Computed values

Formula  Symmetry  Case  Theory  Remark  Result
intermetallic MnAlSn  P4/nmm, No. 129  -  PBEsol  -  enthalpy of formation -0.10 eV/atom
BaAl2SnO6  P4/mmm  -  optB88-vdW  doubtful: it includes the strain energy of another functional's geometry  enthalpy of formation -2.58 eV/atom
intermetallic Ta$_2$Mo$_5$  C2/m, No. 12  -  r²SCAN  -  average Ta-site bond length (8 nearest neighbors) 2.782 Å
KAgO2  Cmcm  -  TPSS  -  theoretical E$_{gap}$ 1.19 eV
TiFe2In  P4/mmm  -  WC  doubtful  density of states within about 0.2 eV of the Fermi energy 0.931 states/eV per atom; average Fermi velocity 1.791 10⁵ m/s; spin polarization P close to the Fermi level -67.63 %; maximum local spin moment 0.881 Bohr magnetons
Pd2In3  P-3m1  +2.4% biaxial strain in the (0001) plane, other dimensions held  r²SCAN  -  average distance from each atom to its closest neighbor 2.783 Å; minimum first-shell distance around Pd 2.774 Å; d$_{max}$ from Pd to its first coordination shell 3.153 Å
Au2In  Pnma  -  r²SCAN  -  density ρ 14.37 g/cm³; average distance from each atom to its closest neighbor 2.818 Å; unit cell dimension a 5.711 Å; unit-cell parameter b 4.436 Å; unit cell dimension c 9.281 Å; average Au-site bond length (12 nearest neighbors) 3.053 Å
SiI$_3$F  Pnma, No. 62  at 4.5 GPa  rVV10  doubtful  reciprocal of the direction-averaged inverse hole effective mass 0.721 m0